compound  case  method  remark  change in adsorption energy from the clean surface (positive if weaker) [eV]
WO2Cl2 on Si-terminated tetragonal WSi2(112) with 12.9 preadsorbed O atoms per nm²  surface cell area 1.24 nm²  RPBE//rev-vdW-DF2  the same calculation in rev-vdW-DF2 missed its lab check on clean surfaces; the surface itself rearranges; an adsorbed state may be short-lived; it may split as it lands; may include a further rebuilding of the surface; it binds differently on the clean surface  1.35
Ru(PhEt)(chd) adsorbed on Ru(10-15) precovered with 1.2 PhEt per nm²  1.69 nm² cell, PhEt: ethylbenzene, chd: 1,3-cyclohexadiene  optB88-vdW//rev-vdW-DF2  the same calculation in rev-vdW-DF2 missed its lab check on clean surfaces; an adsorbate's ring lies on the surface, and has nearly left its metal; a bond is so stretched that an adsorbate may be little more than its pieces; an adsorbed state may be short-lived  0.17
NH2NH on the methylcyclopentadienyl-modified Rh(111) slab (initial MeCp surface density 1.9 per nm²)  surface cell area 1.57 nm²  RPBE//rev-vdW-DF2  the same calculation in rev-vdW-DF2 missed its lab check on clean surfaces; the clean surface's cell may differ in width  0.47
SiH3SiH2SiH2 adsorbed on Co/Si-terminated CoSi(100) precovered with 3.2 Me-amd per nm²  1.56 nm² cell, Me-amd: N,N'-dimethylacetamidinate  r2SCAN+rVV10//rev-vdW-DF2  the same calculation in rev-vdW-DF2 missed its lab check on clean surfaces; an adsorbate has partly split; an adsorbed state may be short-lived; the layer has a lower arrangement that the search missed; the clean surface was searched harder than the layer; the slab's lower magnetic state isn't used; the clean surface's cell may differ in width  3.14
HCOOH adsorbed on the Mo(321) surface precovered with 1.2 × 10^14 C6H6/cm²  surface cell area 1.67 nm²  optB88-vdW//rev-vdW-DF2  the same calculation in rev-vdW-DF2 missed its lab check on clean surfaces; the clean surface's cell may differ in width  -0.07
SiH2I2(ads) on (Ni,Si)-terminated NiSi(111) with I preadsorbed at 5.2 nm⁻²  surface cell area 1.16 nm²  rev-vdW-DF2  this method missed its lab check on clean surfaces; it may split as it lands; an adsorbed state may be short-lived; it binds differently on the clean surface  0.26
SiH3SiH2SiH2 adsorbed on Si-terminated CoSi2(111) precovered with 9.0 Cl per nm²  1.12 nm² cell  optB88-vdW//rev-vdW-DF2  the same calculation in rev-vdW-DF2 missed its lab check on clean surfaces; the surface itself rearranges; the layer rearranges into a higher form than its reference, and a lower one may exist; a pose with a barely broken bond is lower; an adsorbed state may be short-lived; may include a further rebuilding of the surface; the clean surface was searched harder than the layer  1.36
H2 adsorbed on the Ir(211) surface with 2.2 preadsorbed EtCp ligands per nm²  surface cell area 1.82 nm²  optB88-vdW//rev-vdW-DF2  the same calculation in rev-vdW-DF2 missed its lab check on clean surfaces; an adsorbed state may be short-lived; it may split as it lands; the clean surface's cell may differ in width  -0.01
AlCl3 adsorbed on Al/Ni-terminated NiAl(110) precovered with 2.4 dmap per nm²  1.64 nm² cell, dmap: 1-dimethylamino-2-propoxide  rev-vdW-DF2  this method missed its lab check on clean surfaces; the layer has a lower arrangement that the search missed; the clean surface's cell may differ in width  -0.41
Cl on tetragonal MoSi2(112), Si-terminated and precovered with 2.4 (CH3)3CN fragments/nm²  surface cell area 1.65 nm²  rev-vdW-DF2  this method missed its lab check on clean surfaces; the clean surface's cell may differ in width  0.03
AlH(CH3) adsorbed on Al-terminated RuAl(100) precovered with 1.9 dmbd per nm²  1.61 nm² cell, dmbd: 2,3-dimethylbutadiene  RPBE//rev-vdW-DF2  the same calculation in rev-vdW-DF2 missed its lab check on clean surfaces; the program warned about an electronic state; the clean surface's cell may differ in width  0.00
SiH4 on Si-terminated Mo3Si(110) with 17.7 F atoms per nm² preadsorbed  surface cell area 1.35 nm²  rev-vdW-DF2  this method missed its lab check on clean surfaces; the surface itself rearranges; it may split as it lands; it binds differently on the clean surface  1.21
AlH(CH3)2 adsorbed on Al/Rh-terminated RhAl(110) precovered with 3.0 CH2CHCH2 per nm²  1.01 nm² cell  optB88-vdW//rev-vdW-DF2  the same calculation in rev-vdW-DF2 missed its lab check on clean surfaces; a bond is so stretched that an adsorbate may be little more than its pieces  0.02
adsorbed Si2H6 on the mixed Ru/Si-terminated (110) surface of CsCl-type RuSi with a precoverage of 7.2 Cl atoms per nm²  surface cell area 0.97 nm²  rev-vdW-DF2  this method missed its lab check on clean surfaces; the surface itself rearranges; the layer rearranges into a higher form than its reference, and a lower one may exist; an adsorbate has partly split; it may split as it lands  1.03
Ni(CO)4 on Si-terminated NiSi2(111) with 15.6 Ni atoms per nm² preadsorbed  surface cell area 1.15 nm²  optB88-vdW//rev-vdW-DF2  the same calculation in rev-vdW-DF2 missed its lab check on clean surfaces; an adsorbed state may be short-lived; it may split as it lands; it binds differently on the clean surface  -0.64
NbI5 on Si-terminated NbSi2(10-12) with 5.2 I atoms per nm² preadsorbed  surface cell area 1.53 nm²  rev-vdW-DF2  this method missed its lab check on clean surfaces; it may split as it lands; an adsorbed state may be short-lived; it binds differently on the clean surface  2.46
Al(CH3)2 adsorbed on Al-terminated θ-CuAl2(001) precovered with 1.1 iPr-amd per nm²  1.83 nm² cell, iPr-amd: N,N'-diisopropylacetamidinate  rev-vdW-DF2  this method missed its lab check on clean surfaces; the clean surface's cell may differ in width  -0.01
Al(C2H5)3 on Al-terminated Al3Ta(110) with 15.1 F atoms per nm² preadsorbed  surface cell area 1.4 nm²  RPBE//rev-vdW-DF2  the same calculation in rev-vdW-DF2 missed its lab check on clean surfaces; the surface itself rearranges; an adsorbed state may be short-lived; it may split as it lands; the layer has a lower arrangement that the search missed; the search may have missed a lower arrangement of the layer; may include a further rebuilding of the surface; it binds differently on the clean surface  -0.01
Al(CH3)3 on Al-terminated Al3Ti(110) with 8.6 Br atoms per nm² preadsorbed  surface cell area 1.4 nm²  r2SCAN+rVV10//rev-vdW-DF2  the same calculation in rev-vdW-DF2 missed its lab check on clean surfaces; the surface itself rearranges; the layer rearranges into a lower form than its reference; an adsorbed state may be short-lived; it may split as it lands; the layer has a lower arrangement that the search missed; may include a further rebuilding of the surface; it binds differently on the clean surface  0.61